DFT results

Formula & Symmetry & Case & Method & Result & lab value \\
\hline
orthorhombic Co2P & Amm2 & - & DFT (r2SCAN) & density 7.75 g/cm³; energy above competing phases 66 meV/atom; states at Fermi level 0.55 per eV per atom & Co2P (Pnma): density 7.546 g/cm³ (x-ray) \\
tetragonal AgTaO3 & - & - & r²SCANh & calculated least direct gap 2.95 eV; calculated band gap with spin-orbit coupling 2.89 eV; density 9.26 g/cm³; energy above competing phases -2 meV/atom & AgTaO3 (perovskite type): density 9.244 g/cm³ (X-ray cell volume) \\
triclinic CuCdSi3As5 & P1 & - & DFT (r2SCAN) & volume 22 Å³ per atom & - \\
rhombohedral Li2Si & R-3m & - & DFT (r2SCAN) & volume 17 Å³ per atom & - \\
orthorhombic BaTe2O6 & Cmcm & - & DFT (r2SCAN) & volume 15 Å³ per atom & - \\
orthorhombic LaMgFeH5 & Imm2 & - & hybrid DFT (HSE06) & calculated least direct gap 1.27 eV & - \\
tetragonal Li2RuCuAs2 & P4/nmm & - & r²SCAN+rVV10 & volume 16 Å³ per atom & - \\
Lu2ZnO4 & Fd-3m & - & hybrid DFT (HSE06) & net moment 0.0 μB per atom & - \\
La3Ru2Rh4Ga9 & Cmmm & - & DFT (r2SCAN) & density 8.57 g/cm³; cohesive energy 4.69 eV/atom; states at Fermi level 0.58 per eV per atom & - \\
triclinic CrReO3F3 & P1 & - & r²SCAN+U & shear modulus 47.2 GPa; Young's modulus 96.5 GPa & - \\
orthorhombic NiMn2Cl6 & Pnnm & - & r²SCAN+U+rVV10 & density 3.36 g/cm³; energy above competing phases 29 meV/atom & - \\
monoclinic Pt3TeBr4Cl2 & Pm & - & hybrid DFT (HSE06) & calculated least direct gap 2.06 eV & - \\
orthorhombic Tl4HgSe3 & Ibam & - & r²SCAN+rVV10 & volume 29 Å³ per atom & - \\
triclinic Ba5Ni5F29 & P1 & - & r²SCAN+U & energy of formation -2.7 eV per atom & - \\
tetragonal ZrTiFe2Co4 & P4/mmm & - & DFT (r2SCAN) & net moment 1.4 μB per atom & - \\
orthorhombic NbNiB (150) surface & Cmcm & no spin & DFT (r2SCAN) & work function 4.5 eV & - \\
orthorhombic FeO(OH) & Pna2_1 & - & DFT-PBE & net moment 0.0 μB per atom & - \\
orthorhombic LiMg5Sn3 & Imm2 & - & DFT-PBE & volume 26 Å³ per atom & - \\
rhombohedral NiIrZnAl & R-3m & - & DFT (r2SCAN) & volume 13 Å³ per atom & - \\
WMoO6 & Pmc21 & compare: mixture & PBEsol against the same mixture & energy in PBEsol above the mixture of its competing phases 64 meV per atom & - \\
EuNiCuP2 & I-4m2 & - & DFT (r2SCAN) & density 7.37 g/cm³; energy above competing phases 3 meV/atom; cohesive energy 4.34 eV/atom; states at Fermi level 0.41 per eV per atom & - \\
orthorhombic NbPO4 & Cmcm & - & DFT (r2SCAN) & volume 11 Å³ per atom & - \\
cubic ScSi & Pm-3m & - & DFT-PBE & net moment 0.0 μB per atom & - \\
orthorhombic RbLiAl2Se4 & Ima2 & - & HSEsol & volume 31 Å³ per atom & - \\
U2Fe2Sn & P4/mbm & no spin & DFT (r2SCAN) & energy of formation 0.1 eV per atom & - \\
double perovskite Ca3WO6 & - & - & hybrid DFT (HSE06) & net moment 0.0 μB per atom & - \\
SrCaSi & Pnma & - & LAK & energy of formation -0.4 eV per atom & - \\
monoclinic MoO3 & Pm & - & r²SCAN+rVV10 & energy of formation -2.1 eV per atom & MoO3 (orthorhombic, Pnma): formation enthalpy -745.17 kJ/mol (298.15 K, combustion calorimetry) \\
monoclinic RbNaCrO4 & Cc & - & DFT (r2SCAN) & density 2.88 g/cm³; energy above competing phases 28 meV/atom; cohesive energy 4.46 eV/atom & - \\
monoclinic Sr2MnTeO6 & P2_1/c & - & DFT (r2SCAN) & energy of formation -2.3 eV per atom & - \\
tetragonal RbGd2GaS5 & I4/mcm & - & r²SCAN+rVV10 & volume 23 Å³ per atom & - \\
hexagonal Zr5RuSb3 & P6_3/mcm & - & DFT-PBE & net moment 0.0 μB per atom & - \\